Computed values

[DFT (r2SCAN)] Al6Fe4MnCd4S20 [#166]: density = 3.74 g/cm³, energy above competing phases = 58 meV/atom, cohesive energy = 3.96 eV/atom
[r²SCAN+rVV10] V3Se5 [#11]: largest atomic moment = 1.94 μB, magnetisation = 0.36 T
[r²SCAN+DMFT at 600 K with a fixed double counting] Co5SiB2 [#140], double counting: fixed, bands: r2scan, kelvin: 600: magnetic ions' share of the states at the poorer edge of the gap by DMFT, taken as 0 if there is no gap or a wide band sets it = 0.00 %
[DFT (r2SCAN)] Ni4Co3Ge [#166]: net moment = 0.89 μB/atom
[DFT (r2SCAN)] Ir5Mo4Ge [#14]: net moment = 0.00 μB/atom
[DFT-PBEsol] CoMgC [#129]: calculated band gap = 0.00 eV
[DFT (r2SCAN)] D03 NiFe3: largest atomic moment = 3.05 μB, magnetisation = 2.36 T, size of the spin polarisation at Fermi level = 60 %, lead of parallel spins over the best other order = 200 meV per magnetic atom
[DFT (r2SCAN)] Zn6MoNb2 [#139]: net moment = 0.00 μB/atom
[r²SCAN+U] V2SiO6 [#15]: largest atomic moment = 0.69 μB, magnetisation = 0.00 T, lead of parallel spins over the best other order = -5 meV per magnetic atom
[r²SCAN+U] CuNiO2 [Cmcm]: calculated least direct gap = 1.47 eV
[DFT (r2SCAN)] AgCaSe2 [#166]: density = 4.93 g/cm³, energy above competing phases = 94 meV/atom, cohesive energy = 3.63 eV/atom
[DFT (r2SCAN)] Al2RhFe [#139], (101) face: work function = 4.20 eV
[r²SCAN with spin-orbit coupling, self-consistent] Ni2Fe [#65]: self-consistent anisotropy constant K in r2SCAN = 0.18 MJ/m³, self-consistent anisotropy energy per magnetic atom in r2SCAN = 0.012 meV
[r²SCAN+rVV10] SnHgAgSr2Sb [#156], (0001) face: surface energy = 0.89 J/m2
[r²SCAN+rVV10] Sn7GaNa [#156]: shear modulus = 27 GPa, Young's modulus = 67 GPa
[r²SCAN+U+rVV10] Ni6O5F2 [R-3m]: net moment = 0.00 μB/atom
[DFT (r2SCAN)] MoO [#12]: volume = 11.7 Å³/atom
[r²SCAN+rVV10] Mn3CoP3 [Cmcm]: density = 5.74 g/cm³, energy above competing phases = 67 meV/atom, cohesive energy = 4.28 eV/atom, states at Fermi level = 0.54 per eV per atom
[DFT (r2SCAN)] Co2O3 [#167]: bulk modulus = 282 GPa
[DFT (r2SCAN)] Fe2Al2Si3 [Cmcm] (remark: the magnetic order is undecided): largest atomic moment = 0.31 μB, magnetisation = 0.00 T, size of the spin polarisation at Fermi level = 0.00 %, lead of parallel spins over the best other order = -1 meV per magnetic atom
[diffusion Monte Carlo on cohesion (with LDA's fixed nodes)] Cs8TeSe3 [I4/mmm]: cohesive energy by diffusion Monte Carlo = 2.67 eV per atom
[r²SCAN+rVV10] Mg3SbP [#129]: volume = 23.4 Å³/atom
[r²SCAN+rVV10] Zn2O4C [#63]: volume = 10.4 Å³/atom
[r²SCAN+rVV10] GeV2Se5 [#2] (remark: the magnetic order is undecided): largest atomic moment = 1.93 μB, magnetisation = 0.11 T, size of the spin polarisation at Fermi level = 71 %, lead of parallel spins over the best other order = -12 meV per magnetic atom